Calculated properties

| Crystal | Space group | System | Theory | Remark | Result | lab value |
|---|---|---|---|---|---|---|
| tetragonal LaRhAsO(100) surface | P4/nmm | slab thickness = 8.2 Å | DFT (r2SCAN) | - | density of states within about 0.2 eV of the Fermi level 0.200 states/eV per atom | - |
| orthorhombic YCu4 | Fmmm | - | DFT (r2SCAN) | - | lattice constant a 4.493 Å; lattice constant b 8.217 Å; lattice constant c 8.242 Å | - |
| TiS2 | C2/m | sheet, 3 layers | r2SCAN+D3(BJ) | - | electron affinity 5.89 eV | - |
| BaCu2SnS4 | P3121 | Br substituting for S (site 1 of 2), 1 in 12 | r2SCAN+D3(BJ) | - | calculated gap between filled and empty levels 0.029 eV | - |
| orthorhombic Sr3AsSb(100) surface | Pmmn | slab thickness = 7.1 Å | DFT (r2SCAN) | - | surface energy 0.78 J/m² | - |
| hexagonal LaNi3Cu2 | P6/mmm | - | HSE12s | - | density of states within about 0.4 eV of the Fermi level 0.347 states/eV per atom | - |
| LaZnPO | P4/nmm | (101) surface, 10.9 Å film | HSEsol+SOC | - | calculated smallest direct gap 1.788 eV | bulk LaZnPO (P4/nmm): band gap 1.5 eV (approximate) |
| monoclinic IrPTe(001) surface | P2_1/c | slab thickness = 9.1 Å | DFT (LDA) | doubtful: it includes the strain energy of another functional's geometry | surface energy 1.23 J/m² | - |